Calculated properties

1. Sn₃SrTe₄ (space group Cmmm): r2SCAN + SOC spin-orbit-induced spin splitting in the valence band 0.00 meV, α (VB spin splitting) 0.00 eV Å, conduction-band spin splitting 0.00 meV, conduction-band spin-splitting constant α 0.00 eV Å
2. alpha-Y₂Si₂O₇: r2SCAN + SOC spin-orbit-induced spin splitting in the valence band 0.00 meV, α (VB spin splitting) 0.00 eV Å, conduction-band spin splitting 0.00 meV, conduction-band spin-splitting constant α 0.00 eV Å
3. BiCa₄SbO (space group I4mm): r2SCAN + SOC spin-orbit-induced spin splitting in the valence band 0.00 meV, conduction-band spin splitting 0.00 meV
4. Cs₆IBr₅ (space group C2/m): r2SCAN + SOC spin-orbit-induced spin splitting in the valence band 0.00 meV, α (VB spin splitting) 0.00 eV Å, conduction-band spin splitting 0.00 meV, conduction-band spin-splitting constant α 0.00 eV Å
5. C₂₀H₁₆Cl₂N₂O₄Zn₂ (space group P1̄): r2SCAN + SOC spin-orbit-induced spin splitting in the valence band 0.00 meV, α (VB spin splitting) 0.00 eV Å, conduction-band spin splitting 0.00 meV, conduction-band spin-splitting constant α 0.00 eV Å
6. ZrSe₂I₂ (space group C2/m): r2SCAN + SOC spin-orbit-induced spin splitting in the valence band 0.00 meV, α (VB spin splitting) 0.00 eV Å, conduction-band spin splitting 0.00 meV, conduction-band spin-splitting constant α 0.00 eV Å
7. BiMg₂Na₂P (space group P4mm): r2SCAN + SOC spin-orbit-induced spin splitting in the valence band 0.00 meV, conduction-band spin splitting 36 meV, conduction-band spin-splitting constant α 0.91 eV Å
8. Ce₂CaRb₂S₆ (space group C2/m): r2SCAN + SOC spin-orbit-induced spin splitting in the valence band 0.00 meV, α (VB spin splitting) 0.00 eV Å, conduction-band spin splitting 0.00 meV, conduction-band spin-splitting constant α 0.00 eV Å
9. Mo₃InLiK₂O₁₂ (space group P2₁): r2SCAN + SOC spin-orbit-induced spin splitting in the valence band 2 meV, conduction-band spin splitting 0.00 meV
10. Sc₂Se₃O₁₀ (space group P2₁/c): r2SCAN + SOC spin-orbit-induced spin splitting in the valence band 0.00 meV, α (VB spin splitting) 0.00 eV Å, conduction-band spin splitting 0.00 meV, conduction-band spin-splitting constant α 0.00 eV Å
11. GaScSr₂Se₅ (space group Cmc2₁): r2SCAN + SOC spin-orbit-induced spin splitting in the valence band 0.00 meV, α (VB spin splitting) 0.08 eV Å, conduction-band spin splitting 0.00 meV, conduction-band spin-splitting constant α 0.19 eV Å
12. GaF₃ (space group Fd3̄m): r2SCAN + SOC spin-orbit-induced spin splitting in the valence band 0.00 meV, α (VB spin splitting) 0.00 eV Å, conduction-band spin splitting 0.00 meV, conduction-band spin-splitting constant α 0.00 eV Å